DFT results

At the DFT-r2SCAN level, a (110) film of PtNiZn2 (~9 Å thick ({101} of the parent tetragonal lattice), outermost Ni replaced by Pd) shows a work function of 4.86 eV.
According to DFT-PBE, a (110)-oriented MnCoPd2 surface (Pmmm) (8.9 Å thick) has a work function of 4.69 eV.
At the DFT-r2SCAN level, a (010)-oriented TiNbO4 surface (Cmmm) (13.4 Å thick) shows a work function of 4.27 eV.
At the DFT-PBE level, the (100) surface of Sc4InN5 (C2/m) (9.2 Å film) shows a work function of 3.12 eV.